DFT results

ScPd₂Au₆ (#12) by r²SCAN => ρλ product along the least favorable axis 19.1 ×10⁻¹⁶ Ω m²
RbNiPu₂S₄ (#63) by r²SCAN => intraband plasma frequency 1.10 eV, rms electron group velocity at E_F 1.84 ×10⁵ m/s, ρ·λ 77.3 ×10⁻¹⁶ Ω m², ħω_p,min 0.61 eV, largest principal plasma frequency 1.39 eV, product of bulk resistivity and mean free path (ρ_0λ) along the optimal axis 48.0 ×10⁻¹⁶ Ω m²
Ca₃SnBi₄ (#31) by r2SCAN+rVV10 => Fermi-level DOS projected onto Ca 3d orbitals (per eV per Ca atom) 0.16, Fermi-level DOS projected onto Sn 5s orbitals (per eV per Sn atom) 0.080, Fermi-level DOS projected onto Sn 5p orbitals (per eV per Sn atom) 0.23, Fermi-level DOS projected onto Bi 6s orbitals (per eV per Bi atom) 0.019, Fermi-level DOS projected onto Bi 6p orbitals (per eV per Bi atom) 0.45
Cs₃CePu₂Se₆ (#12) by r2SCAN+rVV10 => mean atoms-in-molecules (AIM) charge on Cs 0.77 e, mean atoms-in-molecules (AIM) charge on Ce 1.81 e, mean atoms-in-molecules (AIM) charge on Pu 1.75 e, mean atoms-in-molecules (AIM) charge on Se -1.27 e
Ti₂IrPtCu₂In₂ (#115) by r²SCAN (remark: metallic, and in good metals electrons carry most of the heat) => Pugh's ductility index (B/G) 5.16, longitudinal wave velocity 4.38 km/s, v_t 1.72 km/s, average sound velocity 1.95 km/s, Debye temp. 232 K, lower limit of lattice thermal conductivity 0.69 W/(m K)
HfNbB₄ (#191) by r²SCAN => 5d orbital population per Hf atom (occupied states) 3.0, Hf 5d-band center vs. E_F (occupied states) -4.71 eV, 4d orbital population per Nb atom (occupied states) 4.1, Nb 4d-band center vs. E_F (occupied states) -4.49 eV, 2p orbital population per B atom (occupied states) 2.5, B 2p-band center vs. E_F (occupied states) -5.92 eV
CsReCl4 (Ama2) by r2SCAN+rVV10 => mean atomic volume 28.8 Å3/atom
Li₃AgPu₂Se₆ (#12) by r²SCAN => size of the spin moment per plutonium atom with spin-orbit interaction included 4.03 μB
HgCd2Te2Se (Cmc21) by GW (G₀W₀@r2SCAN) => theoretical smallest direct gap 1.04 eV, quasiparticle residue at the top of the valence band 0.73, spectral weight of the quasiparticle peak at the CBM 0.76, theoretical E_g^SOC 0.85 eV, theoretical SOC-corrected minimum direct gap 0.85 eV
Ba₂TiSeS₃ (#71) by r2SCAN+rVV10 => total solar absorptance of an opaque surface 66 %, daylight transmittance of a 10 nm film 37 %, width of the hyperbolic region 0.00 eV, interband ε_2 averaged over 800–2500 nm 2.6
MnSn₂O₆ (#136) by r2SCAN+U => Pugh's ductility index (B/G) 2.02, longitudinal wave velocity 7.47 km/s, v_t 4.08 km/s, average sound velocity 4.55 km/s, Debye temp. 606 K, lower limit of lattice thermal conductivity 1.7 W/(m K)
Mg₇Sb (#225) by r²SCAN => C11 71.9 GPa, C12 29.2 GPa, C44 24.1 GPa
La2AgZn6 (Fm-3m) by r²SCAN => small-sphere absorption in water over the 400–700 nm range 25 μm²/μm³, small-sphere absorption in water over the 700–1350 nm range 4.3 μm²/μm³
Ca2Pt4Zn3Ga (P-4m2) by r²SCAN => shear modulus 25.6 GPa, Young's modulus of elasticity 71.3 GPa, transverse contraction ratio 0.39, mass density 10.1 g/cm^3, bulk modulus 107 GPa, universal anisotropy index A^U 0.28
Au(H5O2)(NO3)4·H2O (C2/c) by r2SCAN+rVV10 => mean atoms-in-molecules (AIM) charge on Au 1.33 e, mean atoms-in-molecules (AIM) charge on N 0.90 e, mean atoms-in-molecules (AIM) charge on H 0.65 e, mean atoms-in-molecules (AIM) charge on O -0.63 e
Zr₅Sn₃Si (#193) by r²SCAN => 450 nm reflectance 46 %, 550 nm reflectance 50 %, 633 nm reflectance 53 %, 650 nm reflectance 52 %